[the Bethe-Salpeter equation for an X-ray absorption spectrum (on r2SCAN's bands)] NOF₃ (trifluoramine oxide) in Pa-3, element: F: cross-section at the first peak of the F K edge by the Bethe-Salpeter equation = 4.45 Mb
[the Bethe-Salpeter equation for an X-ray absorption spectrum (on r2SCAN's bands)] alpha-carbon tetrafluoride (remark: at one of F's 2 sites): cross-section at the first peak of the F K edge by the Bethe-Salpeter equation = 3.77 Mb
[the Bethe-Salpeter equation for an X-ray absorption spectrum (on r2SCAN's bands)] ClF (chlorine monofluoride) in I4mm: cross-section at the first peak of the F K edge by the Bethe-Salpeter equation = 4.11 Mb
[the Bethe-Salpeter equation for an X-ray absorption spectrum (on r2SCAN's bands)] Na₂Mg₃F₈ in C2/m (remark: at one of F's 3 sites): cross-section at the first peak of the F K edge by the Bethe-Salpeter equation = 1.36 Mb